SiI2OCH(CH2N(CH3)2)(CH3) surface species on (100)-oriented, Ni-terminated delta-Ni2Si (axes chosen so that b < a < c)
functional: rev-vdW-DF2
d_min(N–Ni), adsorbate N to surface Ni: 2.08 Å
d_min(Si–Ni), adsorbate Si to surface Ni: 2.17 Å
d_min(I–Ni), adsorbate I to surface Ni: 2.60 Å
longest C–C bond in the adsorbed species: 1.53 Å
length of the longest C-N bond within the adsorbed species: 1.50 Å
C–O bond length in the adsorbate: 1.46 Å

Ta(NtBu)(NEt2)3 adsorbed on bare NiSi(010), in the setting Pnma, whose b is the shortest axis, coverage 0.44 per nm², intact
functional: r²SCAN+rVV10
remark: the thin slab distorts; the surface is metastable, as it has a lower form
d_min(N_ads-Ni_surf): 2.10 Å
d_min(N_ads-Si_surf): 1.93 Å
largest Ta-N bond length change upon adsorption: 0.199 Å
largest C-N bond length change upon adsorption: 0.042 Å
largest C-C bond length change upon adsorption: -0.012 Å